Computed values

Task: estimate the r2SCAN+U result for Mn2RhTiO6 [No. 1].
Answer: density 5.53 g/cc

Q: What does DFT-r2SCAN give for ThOF2 (thorium oxide difluoride) [No. 194]?
A: The density is 9.14 g/cc, the ΔE vs. competing phases is -3 meV per atom and the cohesive energy is 6.98 eV per atom.
When ThOF2 (phase not stated) is measured, the density is 9.1 g/cm³.

Task: estimate the r2SCAN+U result for LiNiVO4 (lithium nickel vanadate) [No. 74].
Answer: density 4.36 g/cc
As measured, LiNiVO4 (spinel, Fd-3m) has a density of 4.328 g/cm³ (X-ray density).

Task: estimate the r2SCAN+rVV10 result for NaMo3Te3 [No. 176].
Answer: density 6.76 g/cc, ΔE vs. competing phases -62 meV per atom and cohesive energy 4.29 eV per atom

Task: estimate the DFT-r2SCAN result for Ca2NiIrO6 [No. 12].
Answer: density 6.27 g/cc, ΔE vs. competing phases 23 meV per atom and cohesive energy 5.22 eV per atom

Task: estimate the DFT-r2SCAN result for L21 Co2VSn.
Answer: density 8.95 g/cc, ΔE vs. competing phases -2 meV per atom, cohesive energy 4.43 eV per atom and density of states at the Fermi level 0.91 per eV per atom

Q: What does DFT-r2SCAN give for Mn5O8 [C2/m]?
A: The density is 4.98 g/cc.
In the lab, it shows a density of 4.85 g/cm³ (monoclinic, 293 K).

Q: What does DFT-r2SCAN give for K2AgInBi2 [Ibam]?
A: The density is 5.92 g/cc, the ΔE vs. competing phases is 25 meV per atom, the cohesive energy is 2.28 eV per atom and the density of states at the Fermi level is 0.11 per eV per atom.

Task: estimate the r2SCAN+rVV10 result for Y2SiI2 [P-3m1].
Answer: density 4.71 g/cc, ΔE vs. competing phases -33 meV per atom and cohesive energy 4.63 eV per atom

Q: What does r2SCAN+rVV10 give for Cs2MgCl4 [Pnma]?
A: The density is 3.08 g/cc, the ΔE vs. competing phases is 30 meV per atom and the cohesive energy is 3.55 eV per atom.

Q: What does DFT-r2SCAN give for Rh4PtGa12 [No. 38]?
A: The density is 8.38 g/cc, the ΔE vs. competing phases is 49 meV per atom, the cohesive energy is 4.10 eV per atom and the density of states at the Fermi level is 0.18 per eV per atom.

Q: What does DFT-r2SCAN give for TlFeO2 [No. 46]?
A: The density is 7.55 g/cc and the cohesive energy is 4.46 eV per atom.

Q: What does DFT-r2SCAN give for Rb2Hg3F9 [No. 65]?
A: The density is 5.94 g/cc, the cohesive energy is 2.71 eV per atom and the density of states at the Fermi level is 0.287 per eV per atom.

Q: What does DFT-r2SCAN give for La2MgO4 [No. 139]?
A: The density is 5.92 g/cc, the ΔE vs. competing phases is 133 meV per atom and the cohesive energy is 6.34 eV per atom.

Task: estimate the r2SCAN+rVV10 result for Gd3BiO4I4 [No. 38].
Answer: density 7.17 g/cc, ΔE vs. competing phases 5 meV per atom and cohesive energy 5.24 eV per atom

Task: estimate the DFT-r2SCAN result for CsCN [R3m].
Answer: density 3.46 g/cc, ΔE vs. competing phases 89 meV per atom and cohesive energy 4.74 eV per atom
Measurements on CsCN (Pm-3m) find a density of 3.34 g/cm³.

Q: What does r2SCAN+rVV10 give for Li2TcI6 [No. 162]?
A: The density is 4.95 g/cc, the ΔE vs. competing phases is 6 meV per atom and the cohesive energy is 2.81 eV per atom.

Task: estimate the r2SCAN+rVV10 result for Rb3LiBe4As4 [No. 164].
Answer: density 3.82 g/cc, ΔE vs. competing phases 54 meV per atom and cohesive energy 3.17 eV per atom

Q: What does r2SCAN+rVV10 give for LaPdBi [No. 194]?
A: The density is 9.56 g/cc, the ΔE vs. competing phases is 63 meV per atom, the cohesive energy is 4.77 eV per atom and the density of states at the Fermi level is 0.12 per eV per atom.

Task: estimate the DFT-PBE result for RbGdTe2 [No. 166].
Answer: density 5.33 g/cc, ΔE vs. competing phases -134 meV per atom and cohesive energy 3.74 eV per atom

Q: What does r2SCAN+rVV10 give for Fr2AgBi [Cmcm]?
A: The density is 7.14 g/cc and the ΔE vs. competing phases is -6 meV per atom.

Task: estimate the DFT-r2SCAN result for K2PdSb2 [No. 63].
Answer: density 4.09 g/cc, ΔE vs. competing phases 112 meV per atom, cohesive energy 2.66 eV per atom and density of states at the Fermi level 0.42 per eV per atom

Q: What does DFT-PBE give for NpRh2As2 [No. 129]?
A: The density is 10.91 g/cc, the ΔE vs. competing phases is -26 meV per atom, the cohesive energy is 5.09 eV per atom and the density of states at the Fermi level is 1.01 per eV per atom.

Q: What does DFT-r2SCAN give for Re4OsPd3 [No. 187]?
A: The density is 17.79 g/cc, the cohesive energy is 6.35 eV per atom and the density of states at the Fermi level is 1.12 per eV per atom.